## periclase (MgO), B at the Mg position (B_Mg), charge +1, atom: Mg with 6 O at 2.00 to 2.17 Å and 1 B at 2.44 Å, 2.4 Å from the defect
r2SCAN results
Mg Bader charge q (ground state): 1.66 e
change in Mg Bader charge relative to the perfect crystal: -0.01 e